Calculated properties

defect complex of W_Ga and H near the interface of amorphous Al₂O₃ on amorphous InGa₃Zn₂O₈, at a depth of 0.6 Å in amorphous InGa₃Zn₂O₈ from interface 1 by HSE06 (remark: one site in one model; one charge is only metastable; the passivant doesn't stay bonded at the defect; includes a wider rearrangement of the stack; an unsure charge correction; this method missed its lab check) → ε(+4/+3) − E_VBM, a-InGa₃Zn₂O₈ 5.38 eV